First-principles data

Within BEEF-vdW, lutetium selenide (LuSe) in P63/mmc, No. 194 is found to have a density of states within about 0.2 eV of the Fermi level of 0.303 states/eV per atom.

Within PBEsol, the Cr-Co compound CrCo5 in P-62m, No. 189 (remark: doubtful) is found to have a formation energy of 0.03 eV per atom.